{"formula": "Bi2AsTe", "sg": "R-3m", "case": "(10-10)-oriented surface, 5.2 Å slab", "xc": "DFT-r2SCAN", "surface formation energy [J/m²]": 0.22}
{"formula": "La3Si2C2", "sg": "I4/mmm", "case": "(100)-oriented surface, 3.8 Å slab", "xc": "DFT (LDA)", "remark": "doubtful: it includes the strain energy of another functional's geometry", "surface formation energy [J/m²]": 1.12}
{"formula": "Mg2ZrTi", "sg": "P4mm", "case": "(110)-oriented surface, 4.2 Å slab", "xc": "EAM (force field)", "surface formation energy [J/m²]": 1.08}
{"formula": "CaZrP", "sg": "P4/nmm", "case": "(100)-oriented surface, 14.4 Å slab", "xc": "PET-OMAD-S (machine-learned potential)", "surface formation energy [J/m²]": 1.15}